DFT results

compound  space group  system  method  remark  result
CuTlO2  #115  -  GGA-PBEsol  -  C44 -11.47 GPa
HfTa  #221  under biaxial strain of -2.25% in the (001) plane  GGA-PBEsol  -  average volume per atom 19 Å3/atom
TiNbC  #156  P3m1 ordering, 50% unlike pairs  HSE  -  density of states within about 0.4 eV of the Fermi energy 0.642 states/eV per atom
Ba3TiO5  #215  -  MACE-MPA-0 (machine-learned potential)  -  bulk modulus K 67 GPa
Mg2Al2Se5  #164  under +3% shear between [1-100] and [0001]  HSE06+D3  -  computed direct band gap 2.197 eV; hole effective mass (harmonic mean over directions) 0.662 m_0; strain energy 0.422 meV/atom; σ_shear 0.163 GPa
Ba2Ag4InSi3  #115  -  PET-OMAD-S (machine-learned potential)  -  C44 38.36 GPa; Poisson's ratio from the Hill-averaged bulk and shear moduli 0.315; polycrystalline longitudinal elastic wave velocity v_l 3.907 km s⁻¹; transverse acoustic velocity v_T in polycrystalline form 2.031 km s⁻¹; θ_D from the mean sound velocity 241.1 K
RbMg4Sb3  #123  uniaxial strain ε = +1% along [001]  r²SCAN  -  effective mass of electrons 0.38 m_0
CsCdBiBr6  #149  -  GGA-PBEsol  -  G_Hill 4.14 GPa; aggregate Young's modulus Y (VRH) 11.16 GPa; C11 22.41 GPa; C12 12.54 GPa; C13 9.40 GPa
ZnCdTe2  #115  uniaxial strain ε = -3% along [110]  r²SCAN-L  -  hole effective mass (harmonic mean over directions) 0.227 m_0
Fe5Pb  #164  cell parameters taken from Fe5Ge  SCAN  -  density of states within about 0.2 eV of the Fermi energy 0.501 states/eV per atom; spin polarization around the Fermi energy -32.13 %; maximum site-projected spin moment 2.594 μ_B
Pb6Cd4Se4TeS5  #6  -  GGA-PBEsol  doubtful: the gap is so narrow that the bands may be inverted  effective mass of electrons 0.16 m_0
PoBiBr  #156  +3% axial strain along [11-20] at fixed cross-section  r²SCAN+D3(BJ)  -  absorption edge at α = 10 μm⁻¹ 1.869 eV; reflectivity at 589 nm 41.17 %; refractive index at a wavelength of 589 nm 4.442; Im(ñ) at 589 nm 0.766; refractive index at a wavelength of 193 nm 0.619; Im(ñ) at 193 nm 1.172
Sr6AlInO2  #225  under biaxial strain of +1.5% in the (001) plane  r²SCAN  -  average volume per atom 28 Å3/atom
Mn2FePtNi8  #8  -  GGA-PBEsol  -  polycrystalline longitudinal elastic wave velocity v_l 5.922 km s⁻¹; transverse acoustic velocity v_T in polycrystalline form 3.255 km s⁻¹; θ_D from the mean sound velocity 482.4 K
Co4CuSn5  #123  -  GGA-PBEsol  without LO-TO splitting  highest phonon wavenumber at q = 0 (without LO–TO splitting) 184 cm-1
Ga6NP5  #156  under biaxial strain of +1% in the (0001) plane  r²SCAN  -  (0001) out-of-plane strain -0.451 %